Compound & Space group & Case & Functional & Surface energy [J/m²] \\
\hline
Eu1 Ge1 Pt1 (001) & P2₁3, #198 & 6.5 Å thin film & r2SCAN & 1.18 \\